Calculated properties

formula, system, functional, remark, dissociation energy at 0 K [eV]
gas-phase dissociation SiMe2(vinyl) → SiMe(vinyl) + CH3, -, ωB97M-V//ωB97X-D3(BJ), not checked against measurements, 2.52
the gas-phase dissociation WH2F3 → WHF3 + H, -, PBE0-D3(BJ)//ωB97X-D3(BJ), not checked against measurements, 2.10
gas-phase dissociation Zr(NH2)(NMe2) → Zr(NMe2) + NH2, -, B2GP-PLYP-D3(BJ)//ωB97X-D3(BJ), not checked against measurements; a ground state's spin is unsure, 4.25
gas-phase dissociation Hf(OMe)2 → Hf(OMe) + OCH3, -, PBE0-D3(BJ)//ωB97X-D3(BJ), not checked against measurements, 4.96
AlBr + O channel of gas-phase AlOBr dissociation, -, B2GP-PLYP-D3(BJ)//ωB97X-D3(BJ), not checked against measurements, 4.40
the gas-phase dissociation W(CO)3(NH3) → W(CO)3 + NH3, -, PBE0-D3(BJ)//ωB97X-D3(BJ), not checked against measurements, 1.62
gas-phase dissociation PCl2(NHtBu) → PCl2 + NHtBu, -, PBE0-D3(BJ)//ωB97X-D3(BJ), not checked against measurements, 3.18
gas-phase dissociation IrCp(CO)(N2) → IrCp(CO) + N2, -, r2SCAN-D4//ωB97X-D3(BJ), not checked against measurements; a ground state's spin is unsure, 1.52
gas-phase dissociation GaMeBr2 → GaBr2 + CH3, -, r2SCAN-D4//ωB97X-D3(BJ), not checked against measurements, 2.86
gas-phase dissociation Hhfac → CF3CCHC(O)CF3 + OH, parent molecule: hexafluoroacetylacetone (enol), r2SCAN-D4//ωB97X-D3(BJ), not checked against measurements, 5.08
gas-phase dissociation nPrCHO → nPr + HCO, parent molecule: butanal, CCSD(T)//ωB97X-D3(BJ), not checked against measurements, 3.53
gas-phase dissociation SiCl2(NEt2) → SiCl(NEt2) + Cl, -, ωB97M-V//ωB97X-D3(BJ), not checked against measurements, 2.59
the gas-phase dissociation GeF3(OH) → GeF3 + OH, -, CCSD(T)//ωB97X-D3(BJ), not checked against measurements, 4.57
SiBr2 + F channel of gas-phase SiFBr2 dissociation, -, PBE0-D3(BJ)//ωB97X-D3(BJ), not checked against measurements, 4.63
gas-phase BH2(OH) fragmentation yielding BH2 and OH, -, PBE0-D3(BJ)//ωB97X-D3(BJ), not checked against measurements, 6.34
the gas-phase dissociation RuF3(OH) → RuF3 + OH, -, CCSD(T)//ωB97X-D3(BJ), not checked against measurements; a ground state's spin is unsure, 2.79